DFT results

We ran DFT-r2SCAN on an O atom (neighbours Zn at 1.88 Å (which has 4 O), In at 2.07 Å (4 O), In at 2.18 Å (5 O); 3.01 Å from the defect) at an O vacancy holding one H (charge 0; as H on metal; the missing O was bonded to 4 In; nearest metals In at 2.1 Å, In at 2.2 Å, In at 2.6 Å, In at 2.7 Å and Ga at 3.6 Å) in amorphous InGaZnO4 with a low mass density of 5.53 g cm⁻³ (remark: not checked against measurements; a learned potential made the glass; this form is never the stable one in HSE06) and found that its oxygen-17 isotropic hyperfine coupling (HFC) is -27.4 MHz, its smallest-magnitude ¹⁷O A-tensor principal component is -16.3 MHz, its ¹⁷O hyperfine coupling A_yy (intermediate-magnitude principal value) is -16.7 MHz and its largest-magnitude principal component of the oxygen-17 hyperfine interaction is -49.1 MHz.